Calculated properties

Formula	Symmetry	System	Theory	Remark	Result	observed
KLiCdO₂	C2/m	-	DFT (r2SCAN)	doubtful	hole effective mass mh* harmonically averaged over directions 2.307 m₀	-
LiBSe2	I-42d	-1.5% uniaxial strain along [001], other dimensions held	MS0	-	hole effective mass mh* harmonically averaged over directions 0.410 m₀; 50th-percentile optical transition energy 6.791 eV; strain energy Es 1.174 meV per atom; applied uniaxial stress (σ > 0 for tension) -1.226 GPa	-
SrCaTi2O6	I-42m	on the lattice of SrCaHf2O6	r2SCAN+rVV10	doubtful	hole effective mass mh* harmonically averaged over directions 1.760 m₀	-
zircon-type LuVO4	I41/amd	-1% uniaxial strain along [110]	DFT (r2SCAN)	doubtful	hole effective mass mh* harmonically averaged over directions 6.504 m₀	-
C₅H₅NO₃	P1̄	-	optPBE-vdW	doubtful	hole effective mass mh* harmonically averaged over directions 5.056 m₀	-
zinc diarsenide	Pna2₁	-	LAK	-	hole effective mass mh* harmonically averaged over directions 0.506 m₀	ZnAs2 (monoclinic, P21/c): hole mass = 2.45 m_e
stibnite antimony trisulfide	-	[001]–[010] shear strain: +1.5%	r2SCAN+rVV10	-	hole effective mass mh* harmonically averaged over directions 0.702 m₀	-
BaSr₃O₃	Imm2	-1% equibiaxial strain in (001)	PBEsol+D3(BJ)	-	hole effective mass mh* harmonically averaged over directions 0.544 m₀	-
Li2TlGaSe4	I-42m	+4.5% shear strain between [001] and [110]	DFT (PBEsol)	-	hole effective mass mh* harmonically averaged over directions 0.310 m₀; strain energy Es 2.358 meV per atom; shearing stress 0.677 GPa	-
Ti₂SiGeO₈	I4̄m2	-	DFT (r2SCAN)	-	hole effective mass mh* harmonically averaged over directions 1.955 m₀; Hill-averaged shear modulus GH 92.96 GPa; VRH-averaged elastic modulus E 246.6 GPa; elastic stiffness constant C11 383.8 GPa; elastic stiffness constant C12 129.1 GPa	-
AsS₂	C2/m	-	r2SCAN+D3(BJ)	-	hole effective mass mh* harmonically averaged over directions 0.312 m₀	-
SiI3At	Pmn21	-	r2SCAN+D3(BJ)	-	hole effective mass mh* harmonically averaged over directions 1.051 m₀	-
gamma-tellurium dioxide	-	-1% [001] uniaxial strain	DFT (r2SCAN)	-	hole effective mass mh* harmonically averaged over directions 3.272 m₀; 50th-percentile optical transition energy 6.859 eV; strain energy Es 0.306 meV per atom; applied uniaxial stress (σ > 0 for tension) -0.421 GPa	-
Na2HgGeS4	I-42m	-	DFT (PBEsol)	-	hole effective mass mh* harmonically averaged over directions 1.434 m₀; Hill-averaged shear modulus GH 5.69 GPa; VRH-averaged elastic modulus E 16.27 GPa; elastic stiffness constant C11 46.42 GPa; elastic stiffness constant C12 38.95 GPa	-
PbGe3Se2Te2	Fmm2	on the lattice of Sn3PbSe2Te2	DFT (r2SCAN)	-	hole effective mass mh* harmonically averaged over directions 0.171 m₀	-
CdZn₃Se₃Te	Ima2	-	DFT (r2SCAN)	-	hole effective mass mh* harmonically averaged over directions 0.267 m₀; relative energy E_rel (reference: R3m ordering) 3.276 meV per atom	-
ZnAs2Te	R3m	+0.5% biaxial strain in the (0001) plane	DFT (LDA)	-	hole effective mass mh* harmonically averaged over directions 0.233 m₀; strain energy Es 0.406 meV per atom; average in-plane stress (σxx + σyy)/2 (tensile > 0) 0.523 GPa	-
Cs₃SO₄H	P4̄3m	-1% [111] uniaxial strain	TASK	-	hole effective mass mh* harmonically averaged over directions 0.699 m₀	-
C12H4F4Cl2Se2	P-1	-1.5% uniaxial strain along [010]	rVV10	doubtful	hole effective mass mh* harmonically averaged over directions 1.090 m₀	-
fluorine	R3̄m	P = 2 GPa	vdW-DF2	doubtful	hole effective mass mh* harmonically averaged over directions 2.851 m₀	-
KBaP	F4̄3m	-1.2% equibiaxial strain in (110)	rSCAN	doubtful	hole effective mass mh* harmonically averaged over directions 1.283 m₀	-
CH₇F₅N₆O₂S	P1̄	P = 1 GPa	DFT (LDA)	doubtful	hole effective mass mh* harmonically averaged over directions 9.044 m₀	-
C₄Br₂F₆Te	C2/c	-	AM05	-	hole effective mass mh* harmonically averaged over directions 2.364 m₀	-
C₁₆H₃₀Si₂	P1̄	-	r2SCAN+D4	-	hole effective mass mh* harmonically averaged over directions 3.053 m₀	-
W₃MoO₁₂	I4mm	P = 12 GPa	DFT (PBEsol)	doubtful	hole effective mass mh* harmonically averaged over directions 1.599 m₀	-
C7H7BrN2S	P-1	at 2 GPa	r2SCAN+D4	-	hole effective mass mh* harmonically averaged over directions 2.425 m₀	-
Pb₄Hg₃S₆Se	R3m	-	WC	-	hole effective mass mh* harmonically averaged over directions 0.874 m₀	-
CuAgSbO₃	Pc	P = 5 GPa	r2SCAN+D3(BJ)	doubtful	hole effective mass mh* harmonically averaged over directions 2.497 m₀	-
CdZn4S2Se3	R3m	-	DFT (r2SCAN)	-	hole effective mass mh* harmonically averaged over directions 0.323 m₀	-
AlGeTe₃	P3̄1m	-	AK13	doubtful	hole effective mass mh* harmonically averaged over directions 0.405 m₀	-
reidite (zirconium silicate)	-	+1.5% equibiaxial strain in (110)	mBJ	-	hole effective mass mh* harmonically averaged over directions 1.862 m₀	-
brookite (titanium dioxide)	-	[001]–[100] shear strain: +1.8%	optPBE-vdW	-	hole effective mass mh* harmonically averaged over directions 1.528 m₀	unstrained TiO2 (anatase, I41/amd): hole mass = 0.8 m_e (298 K)